Calculated properties

DFT-PBEsol gives an isolated sheet of ZrVS₂Se₂ (remark: doubtful) a maximum spin magnetic moment on a single atom of 0.943 Bohr magnetons.

SCAN predicts that MoVS₂Se₂ in P6̄m2 ((0001) plane strained biaxially by +2.4%) has a maximum spin magnetic moment on a single atom of 1.132 Bohr magnetons.